gaseous Pt(OH)(acac)⁺, doublet, cation of: (acetylacetonato)(hydroxo)platinum by ωB97X-D3(BJ) => Hirshfeld charge on Pt 0.73 e, Hirshfeld charge of the hydroxo ligand -0.01 e, net charge on the acac moiety from Hirshfeld population analysis 0.28 e, Hirshfeld spin density on Pt 0.51, unpaired spin population on the hydroxyl ligand from Hirshfeld analysis 0.39, Hirshfeld spin (nα − nβ) on the acetylacetonato ligand 0.09
gaseous PtCl2(tmeda)⁺, doublet, cation of: dichloro(tetramethylethylenediamine)platinum by ωB97X-D3(BJ) => Hirshfeld charge on Pt 0.46 e, Hirshfeld charge on each Cl atom -0.12 e, Hirshfeld charge on the tetramethylethylenediamine ligand 0.77 e, Hirshfeld spin density on Pt 0.55, Hirshfeld spin population on each Cl atom 0.21, Hirshfeld spin population on the tetramethylethylenediamine ligand 0.03